{"formula": "Ba2SiGeO6", "sg": "P2_1", "xc": "DFT (PBEsol)", "low-frequency dielectric constant": 14}
{"formula": "Mg2CdZnTe4", "sg": "Pmm2", "case": "+3.38% shear strain between [010] and [100]", "xc": "r2SCAN+D3(BJ)-ATM", "low-frequency dielectric constant": 9}
{"formula": "ZnBaCO3F2", "sg": "P6_3/m", "xc": "r2SCAN meta-GGA", "low-frequency dielectric constant": 10}
{"formula": "CdHgC4N4S4", "sg": "I-4", "case": "uniaxial [100] strain of +3%", "xc": "r2SCAN meta-GGA", "low-frequency dielectric constant": 7}
{"formula": "Li3BrI2", "sg": "Imm2", "xc": "DFT (PBEsol)", "low-frequency dielectric constant": 5}
{"formula": "CsIF2", "sg": "P63/mmc", "xc": "DFT (PBEsol)", "low-frequency dielectric constant": 6}
{"formula": "gahnite (Al2ZnO4)", "xc": "r2SCAN+D4", "low-frequency dielectric constant": 8, "experiment": "static permittivity 8.5 (spinel, ceramic, at microwave frequency)"}
{"formula": "TiO2(B)", "sg": "C2/m", "xc": "r2SCAN meta-GGA", "low-frequency dielectric constant": 30, "experiment": "TiO2 (tetragonal): static permittivity 100 (at 1 MHz)"}
{"formula": "SnCa2Se2S", "sg": "Imm2", "xc": "DFT (PBEsol)", "remark": "doubtful", "low-frequency dielectric constant": 39}
{"formula": "zinc-blende MgSe", "case": "biaxially strained by +3% in the (001) plane, cell otherwise fixed", "xc": "r2SCAN+D3(BJ)", "low-frequency dielectric constant": 7}
{"formula": "Sr4SbTe2Cl", "sg": "I4/mmm", "case": "-2.4% biaxial strain in the (100) plane", "xc": "r2SCAN meta-GGA", "remark": "doubtful", "low-frequency dielectric constant": 16}
{"formula": "Zn3Cd2S2Se3", "sg": "Imm2", "case": "ε = -2.25% along [010], all other strain components zero", "xc": "DFT (PBEsol)", "remark": "doubtful", "low-frequency dielectric constant": 10}